When MoSi₃C₄ (space group Fmm2, #42) (Aem2 ordering) is calculated with MACE-MPA-0 (machine-learned potential), the enthalpy of formation is 0.1 eV atom⁻¹.